Relaxed structures from a DFT study of the gas-phase protolysis SiH2Cl2 + CH3SH → SiH2ClSCH3 + HCl

They can include metastable forms and fragments. Learned potentials proposed many of the starting structures.

A free molecule (1 C, 1 Cl, 5 H, 1 S and 1 Si atoms, singlet), relaxed in ωB97X-D3(BJ):
9
pbc="F F F"
C -0.845 -0.319 1.212
H -1.026 -0.447 2.287
H -1.504 0.472 0.829
H -1.06 -1.267 0.699
S 0.898 0.148 1.017
Si 0.967 0.226 -1.081
H 2.356 0.543 -1.469
H 0.494 -1.044 -1.676
Cl -0.28 1.688 -1.818
